DFT results

formula; symmetry; case; method; result
RbYOS; Pmm2; P substituting for S, 1 in 8; MACE-MPA-0 (machine-learned potential); substitution energy 2.61 eV
InBi (indium bismuthide); P4/nmm; (100) surface plane, 7.3 Å film; DFT-PBEsol; surface energy 0.46 J/m2
Ba2MgInSi2; Pmm2; -; revPBE+D3(BJ); density of states within about 0.4 eV of the Fermi level 0.471 states/eV per atom
In2AlP2As; P3m1; (11-20) surface plane, 6.1 Å film; DFT (LDA); ionization potential 5.48 eV
CoNiSi2; Pmm2; (110) surface plane, 6.5 Å film; DFT-PBEsol; surface energy 1.51 J/m2
ordered Ge0.9Si0.1; R3m; P dopant on a Si site (P_{Si}), 1 in 4; rVV10; calculated gap between filled and empty levels 0.000 eV
Li2AgSn; Fm-3m; (110) surface, 6.9 Å film; DFT-PBE; work function 3.91 eV
ordered Sn0.375Ge0.625; R3m; neutral F interstitial defect (F_{i}), 32-atom cell; DFT-PBEsol; largest shift of a host atom 0.060 Å